Task: estimate the hybrid DFT (HSE06) result for an N vacancy with added OH near the interface of Si3N4 on the polar faces of GaN (1.2 Å into the amorphous Si3N4 from interface 1, the Ga face, (0001), of GaN against Si3N4) (remark: one site in one model; the passivant doesn't stay bonded at the defect).
Answer: net spin magnetic moment in charge state +1 1 μ_B and Hirshfeld spin population of the most spin-polarized atom, Ga, charge state +1 0.33 μ_B

Task: estimate the DFT-PBEsol result for the band of the rock of CH3 bonded to N (the 2nd highest in wavenumber of 3 such; 3 modes per cell) at the reacting site after the step S-H* + Hf(NMe2)4 → S-Hf(NMe2)3* + HNMe2 on fully passivated Ge(100)-2×1 with one SH on each dimer atom along one side of the row and one H on each along the other (1.3 nm² cell) (remark: not checked against measurements; the product may have lower forms).
Answer: out-of-plane IR intensity per cell 5.0 km/mol

Task: estimate the DFT-PBEsol result for ZrSi2 (zirconium disilicide) [Cmcm] (C49 structure, axes c < a < b, in shear on (100) along [001], other stresses relaxed).
Answer: true shear stress at a shear strain of 1.4% 1.90 GPa, true shear stress at a shear strain of 3.5% 4.71 GPa, true shear stress at a shear strain of 7% 9.10 GPa and true shear stress at a shear strain of 10.5% 12.9 GPa

Q: What does optB86b-vdW on r2SCAN geometries give for Ga migration by the vacancy mechanism in MoN [Pnma] (on Mo's site, paired with a vacancy of Mo, axes b < c < a, rich limits set by the pure elements or spontaneous vacancies, ignoring other compounds) (remark: the same calculation in r2SCAN missed its lab check; the perfect host can distort, which makes this less sure; a structure wasn't relaxed in its final electronic state; diffusion in real samples may be far faster)?
A: The Ea for diffusion, equilibrium cv, Mo-rich is 3.78 eV and the Ea for diffusion, equilibrium cv, N-rich is 2.71 eV.

Task: estimate the transition-state theory on r2SCAN+rVV10 result for the reaction O-H* + InMe3 → O-InMe2* + CH4 (first ligand exchange) on m-HfO2(-111) surface with mixed hydroxylation, 2.3 bridging and 2.3 terminal OH per nm² (1.31 nm² cell) (remark: this method missed its lab check on barriers).
Answer: log10 of the rate in s⁻¹ per unoccupied site for gas-phase reactant at 1 Torr crossing the barrier at 400 °C 4.5, log10 of the rate coefficient in s⁻¹ for crossing the barrier out of the adsorbed state at 100 °C 5.2, log10 of the rate coefficient in s⁻¹ for crossing the barrier out of the adsorbed state at 200 °C 6.9, log10 of the rate coefficient in s⁻¹ for crossing the barrier out of the adsorbed state at 300 °C 8.0 and log10 of the rate coefficient in s⁻¹ for crossing the barrier out of the adsorbed state at 400 °C 8.8

Q: What does optB88-vdW//rev-vdW-DF2 give for the reaction chd* → cyclo[CH2CHCHCHCHCH]* + H* on Rh(111) precovered with 6.0 Cl per nm² (1.01 nm² cell, chd: 1,3-cyclohexadiene) (remark: the same calculation in rev-vdW-DF2 missed its lab check on clean surfaces' barriers; the layer rearranges into a higher form than its reference, and a lower one may exist; the clean surface's value is doubtful)?
A: The change in apparent activation energy relative to the clean surface, both measured from the gas phase is 1.11 eV.

Task: estimate the LDA on r2SCAN+rVV10 geometries result for a freestanding (010)-oriented ZrO2 thin film 6 cation layers thick, cut from the ferroelectric orthorhombic Pca2_1 phase (polar axis c, 2×1 cell, bare, doped with 2 Y for Zr and 1 O vacancy per 54 Å² cell, dopants in the second cation layer) (remark: the same calculation in r2SCAN+rVV10 missed its lab check; the doped film is only metastable; the doped film is only metastable with the dopants in the middle; includes a rearrangement of a face with the dopants in the middle).
Answer: segregation energy ΔE_seg (zero for Y at the film centre, negative = more stable) 0.193 eV per Y

Q: What does DFT (r2SCAN) give for Mo at the coincidence interface of Rh(111) with N-terminated wurtzite AlN(000-1) (one solute atom per 0.75 nm², matched at 4:3 surface cells, rotated by 30°, AlN strained by -0.1% and -0.1%) (remark: this method missed its lab check; an idealized interface, with no sites tried inside the AlN; includes a transfer of charge that parted faces wouldn't have)?
A: The Rice-Wang strengthening energy per solute atom (positive = strengthening, negative = embrittling), solute remaining on the AlN surface is -0.35 eV and the change in interfacial work of separation ΔW_sep per area, solute on the AlN side after fracture is -0.07 J/m2.